{"formula": "triclinic Sn2GeSi9", "sg": "P1", "case": "Sn_i^0 defect, pure-element reservoirs, 24-atom supercell", "xc": "r2SCAN-L", "remark": "doubtful: it includes the strain energy of another functional's geometry", "formation enthalpy [eV]": 4.12}